{"formula": "otherwise H-covered Si(001) with a (2×1) reconstruction", "case": "reaction GeH3CH3(g) → GeH2CH3* + H* (dissociative adsorption) at the two atoms of one dimer (bare Si and bare Si), 2.36 nm² surface cell", "xc": "r2SCAN+rVV10", "interatomic distance of the newly created Ge-Si bond in the reaction product [Å]": 2.39, "interatomic distance of the newly created H-Si bond in the reaction product [Å]": 1.49}